DFT results

* La2Pt5Zn5 (Pmmm), V_Pt^0 (next to 4 Pt and 4 Zn), pure-element reservoirs, 24-atom supercell: r²SCAN formation energy 1.87 eV
* MgZn3Sn2O8 (C2/m), neutral O vacancy (next to 1 Mg, 2 Sn and 1 Zn), 28-atom cell, from the pure elements: r²SCAN formation energy 4.83 eV
* IrPt2Ni3Al6 (P4mm), Ir_Ni^0 (next to 8 Al), pure-element reservoirs, 48-atom supercell: r2SCAN+rVV10 formation energy -0.64 eV
* HfNbRh6 (P4/mmm), Hf_Nb^0, pure-element reservoirs, 32-atom supercell: r²SCAN formation energy -0.77 eV
* InAl3N3P (Pm), V_P^0, pure-element reservoirs, 32-atom supercell: r2SCAN+D3(BJ) formation energy 3.11 eV
* ordered MoS1.25Se0.75 (P3m1), V_Mo^0 (site 4 of 4), pure-element reservoirs, 36-atom supercell: LDA (remark: doubtful: it includes the strain energy of another functional's geometry) formation energy 5.90 eV
* K3YCl6 (R-3), Ne_i^0, pure-element reservoirs, 30-atom supercell: MS-B86bl (remark: doubtful: it includes the strain energy of another functional's geometry) formation energy 0.27 eV
* ordered Mg0.125Zn0.875O (C2), V_O^0 (site 4 of 4), pure-element reservoirs, 32-atom supercell: WC (remark: doubtful: it includes the strain energy of another functional's geometry) formation energy 4.45 eV
* YAuBi2 (P4/mmm), V_Au^0, pure-element reservoirs, 32-atom supercell: r²SCAN formation energy 0.25 eV
* CaZnGe (P63/mmc), Zn_Ge^0, pure-element reservoirs, 24-atom supercell: PBEsol formation energy 1.21 eV
* HfCoSn (P-62c), Sn_Co^0 (10-fold site), pure-element reservoirs, 36-atom supercell: r²SCAN formation energy 1.90 eV
* Mo9NiSi6 (C2), V_Si^0 (next to 9 Mo and 1 Ni), pure-element reservoirs, 32-atom supercell: MACE-MPA-0 (machine-learned potential) formation energy 3.21 eV
* Ti2NiAl (P4/mmm), H_i^0, pure-element reservoirs, 32-atom supercell: MACE-MPA-0 (machine-learned potential) formation energy -0.36 eV
* CaCu2SiS4 (I-42m), neutral Ca vacancy, 32-atom cell, from the pure elements: r²SCAN formation energy 4.99 eV
* GdAuCu4 (F-43m), V_Au^0, pure-element reservoirs, 24-atom supercell: HSE06 (remark: doubtful: it includes the strain energy of another functional's geometry) formation energy 2.19 eV
* V4PS8 (F-43m), neutral V vacancy, 26-atom cell, from the pure elements: r²SCAN (remark: doubtful: it includes the strain energy of another functional's geometry) formation energy 2.51 eV